Calculated properties

- Cr1 N2 Ti1 [R3̄m]: DFT-LDA density of states within about 0.4 eV of the Fermi energy 0.546 states/eV per atom, near-E_F spin polarization 12.98 %, largest atomic spin magnetic moment 2.009 μ_B